First-principles data

crystal	case	method	remark	result
Si–O bond cleavage by H₃PO₄ in the low-k organosilicate cluster model Si(OSiH₃)₂(CH₃)-OSiH₃ in aqueous solution	explicit solvation by 3 further H2O, 1 mol dm⁻³ etchant, by an associative mechanism	ωB97M-V/SMD//B3LYP-D4	this method missed its lab check	electronic energy of the intermediate relative to the separated reactants (adduct) 1.3 kJ/mol
F⁻-mediated splitting of TaO(OH)₂-OTaO(OH)₂ (Ta₂O₅ model cluster) at its Ta–O bond under aqueous conditions	extra explicit waters: 3, etchant: 1 M, path: new group binds to the metal first	ωB97M-V/SMD//B3LYP-D4	this method missed its lab check; includes the metal's uptake of water; the metal may hold too few waters; forms with a further bridge, which can be much lower, were left out	electronic energy of the intermediate relative to the separated reactants (with the bond whole and a new group other than water on the metal) -205.1 kJ/mol; electronic energy of the second transition state relative to the separated reactants (Ta-O breaks) -145.6 kJ/mol